Calculations on the oxygen vacancy near the interface between amorphous Al₂O₃ and SnO(001) (0.8 Å into the amorphous Al2O3 from interface 2, at a site bonded to 2 Al) with HSE06+D3(BJ) (remark: one site in one model; one charge is only metastable; this method missed its lab check) yield an optical (vertical) defect level for charge +1 → 0, referenced to the valence band edge of SnO of 0.65 eV, a reorganization energy in the final charge state, q = +1 → 0 of 1.03 eV and a mass-weighted structural difference between the equilibrium geometries in charge states +1 and 0 of 7.3 amu^½ Å.